Crystal  Symmetry  Case  Theory  Remark  Result  experimental value
orthorhombic NaTaO3  Pnma  (001) surface, 10.9 Å film  DFT (PBEsol)  -  ionization energy 6.4 eV  -
Co2NiSi6  C2/m  Sn substituting for Si (next to 4 Co), 1 in 24  DFT (PBE)  -  density of states within about 0.4 eV of the Fermi level 0.242 states/eV per atom  -
trigonal ordered InAs0.5Sb0.5  P3m1, #156  neutral interstitial Sb, 36-atom cell  hybrid DFT (HSE06)  doubtful  net spin moment of the cell 1 μB  -
monoclinic TiMoSi4 (titanium molybdenum silicide)  P2/c, #13  neutral missing Mo atom, 24-atom cell  LAK  -  density of states within about 0.4 eV of the Fermi level 0.323 states/eV per atom  -
orthorhombic PtCuAsS2  Cmc2_1, #36  neutral missing S atom (next to 2 Cu and 2 Pt), 30-atom cell  DFT (PBEsol)  doubtful: the average over energy may be far from the value at the Fermi level itself, and can even change the other way  density of states within about 0.4 eV of the Fermi level 0.232 states/eV per atom  -
rhombohedral GeBiSbTe4  R3m, #160  2D slab, 2 layers  HSEsol  -  theoretical smallest direct gap 0.749 eV  bulk GeBiSbTe4 (trigonal, R-3m): band gap 0.2 eV
zinc blende Sn0.5Ge0.5  -  (110) facet, 4.4 Å film, hydrogen-capped  DFT (r2SCAN)  doubtful: it includes the strain energy of another functional's geometry  surface energy relative to the bulk and H2 molecules 0.396 J/m²  -
alpha-Sr2CrO4  I4/mmm, #139  (001) facet, 6.3 Å film  DFT (r2SCAN)  -  work function 2.9 eV  -
tetragonal BaAl4 intermetallic  I4/mmm, #139  (100) facet, 13.6 Å film  DFT (PBE)  -  work function 3.4 eV  -
orthorhombic TiWAl4 intermetallic  Amm2, #38  -  DFT (PBE)  -  volume 16 Å³/atom  -
WP  P-6m2  (11-20) surface, 9.6 Å film  DFT (PBEsol)  -  density of states within about 0.2 eV of the Fermi level 0.720 states/eV per atom  -
monoclinic ordered MgW0.5Mo0.5O4  C2, #5  -  DFT (r2SCAN)  -  theoretical band gap 3.7 eV  -